Simulation summary

Task: estimate the r²SCAN result for a neutral Sb vacancy (VSb) in La4SnSbSe2 (P2/m) (relative to the pure elements, supercell of 32 atoms).
Answer: formation energy 3.87 eV

Task: estimate the LDA result for a neutral Si antisite on the Ir site (SiIr) in SrIr2Si2 (I4/mmm) (relative to the pure elements, supercell of 45 atoms) (remark: doubtful: it includes the strain energy of another functional's geometry).
Answer: formation energy 2.48 eV

Q: What does HSE06 give for a neutral Pd antisite on the Mg site (PdMg) in MgPd4Sb (C2/m) (relative to the pure elements, supercell of 36 atoms) (remark: doubtful: it includes the strain energy of another functional's geometry)?
A: The formation energy is 1.22 eV.

Task: estimate the HSE06 result for a neutral Al vacancy (VAl) (site 3 of 3) in FeIr4Al3 (P4/mmm) (relative to the pure elements, supercell of 32 atoms) (remark: doubtful: it includes the strain energy of another functional's geometry).
Answer: formation energy 2.56 eV

Q: What does HSE06 give for a neutral Cu antisite on the P site (CuP) in K2CuP (Cmcm) (relative to the pure elements, supercell of 32 atoms) (remark: doubtful: it includes the strain energy of another functional's geometry)?
A: The formation energy is 3.98 eV.

Task: estimate the MACE-MPA-0 (machine-learned potential) result for a neutral C interstitial in Ta2W3C5 (P-6m2) (40-atom cell, from the pure elements).
Answer: formation energy 1.42 eV

Task: estimate the r²SCAN result for a neutral Si vacancy in LaAu6Si2 (P4/mmm) (36-atom cell, from the pure elements) (remark: doubtful).
Answer: formation energy 1.00 eV

Task: estimate the PET-OMat-S (machine-learned potential) result for a neutral Y vacancy (VY) (site 3 of 3) in Y5PdCu4 (P4/mmm) (relative to the pure elements, supercell of 40 atoms).
Answer: formation energy 2.05 eV

Task: estimate the GGA-PBEsol result for a neutral Ag vacancy (VAg) (site 4 of 5) in MgAg12Sn3 (P4/mmm) (relative to the pure elements, supercell of 32 atoms).
Answer: formation energy 0.77 eV

Task: estimate the HSE06 result for a neutral Te vacancy (site 6 of 8) in Sn2BiSb3Te8 (Cm) (42-atom cell, from the pure elements) (remark: doubtful: it includes the strain energy of another functional's geometry).
Answer: formation energy 1.60 eV

Q: What does LDA give for a neutral Te vacancy (VTe) (site 6 of 7) in Ge2Sb4SeTe7 (Pm) (relative to the pure elements, supercell of 28 atoms) (remark: doubtful: it includes the strain energy of another functional's geometry)?
A: The formation energy is 2.03 eV.

Task: estimate the PET-MAD-S 1.6 (machine-learned potential) result for a neutral Ti vacancy (VTi) in ZrTi2AgN (P4/mmm) (relative to the pure elements, supercell of 30 atoms).
Answer: formation energy 1.60 eV

Q: What does HSE06 give for a neutral Au antisite on the Ag site (AuAg) in Au6Ag2Ge (Cmmm) (relative to the pure elements, supercell of 27 atoms) (remark: doubtful: it includes the strain energy of another functional's geometry)?
A: The formation energy is -0.03 eV.

Task: estimate the GGA-PBEsol result for neutral interstitial O (O_i) in FePt2Ni5 (Cmmm) (relative to the pure elements, supercell of 32 atoms).
Answer: formation energy -0.18 eV

Task: estimate the PET-OMat-S (machine-learned potential) result for a neutral B vacancy (VB) in Ga4BAs5 (R3m) (relative to the pure elements, supercell of 40 atoms).
Answer: formation energy 0.08 eV

Q: What does PET-OMat-S (machine-learned potential) give for neutral interstitial H (H_i) in Sr2CuSi (R3m) (relative to the pure elements, supercell of 28 atoms)?
A: The formation energy is -0.43 eV.

Task: estimate the mBEEF result for a neutral O interstitial in AuSnSb2 (I-42d) (32-atom cell, from the pure elements) (remark: doubtful: it includes the strain energy of another functional's geometry).
Answer: formation energy -1.62 eV

Task: estimate the LDA result for a neutral Y vacancy (VY) in Y2ZnAl (Fm-3m) (relative to the pure elements, supercell of 32 atoms) (remark: doubtful: it includes the strain energy of another functional's geometry).
Answer: formation energy 2.82 eV

Task: estimate the r²SCAN result for a neutral Ru antisite on the Al site (RuAl) (8-fold site) in Ru3PtAl4 (R-3m) (relative to the pure elements, supercell of 32 atoms).
Answer: formation energy 3.30 eV

Q: What does GGA-PBEsol give for the neutral O self-interstitial (O_i) in lacroixite (NaAlPO4F) (relative to the pure elements, supercell of 48 atoms)?
A: The formation energy is 2.18 eV.

Task: estimate the GGA-PBEsol result for a neutral Er vacancy in ErIr2Si2 (I4/mmm) (25-atom cell, from the pure elements) (remark: doubtful).
Answer: formation energy 4.22 eV

Task: estimate the r²SCAN result for a neutral Ru vacancy (Vac_Ru) (4-fold site) in V2Ru3 (I4/mmm) (V-rich limit, 25-atom supercell).
Answer: formation energy 1.10 eV

Q: What does AM05 give for the neutral C self-interstitial (C_i) in W2Cr2CN3 (P-6m2) (relative to the pure elements, supercell of 32 atoms) (remark: doubtful: it includes the strain energy of another functional's geometry)?
A: The formation energy is 3.33 eV.

Task: estimate the vdW-DF result for a neutral Sn antisite on the Nb site (SnNb) in NbSn2S6 (R-3) (relative to the pure elements, supercell of 36 atoms) (remark: doubtful: it includes the strain energy of another functional's geometry).
Answer: formation energy 2.47 eV